DFT results

Crystal  System  Method  Remark  net growth per cycle (GPC) of Mo at 100 °C [atoms/nm²]
ALD of Mo (thermal mode, substrate Mo(111), reactant 1 Mo((CH3)3CN)2(N(CH3)2)2, reactant 2 H2)  doses: 10 Pa for 2 s then 100 Pa for 10 s, with 5 s purges  a mean-field microkinetic model on RPBE//rev-vdW-DF2 (worse than guessing on published processes)  this model missed its lab check; the model has no sink for the precursor's carbon, so any that stays limits growth; no growth of Mo, with solid Mo2C favoured; that may be false, as this functional puts deposition too far uphill  0.00